Ca$_2$LaTaO$_6$ (R$\bar{3}$) (lattice fixed to that of Sr$_2$LaTaO$_6$) was studied in GAM, where its computed direct band gap equals 3.417 eV.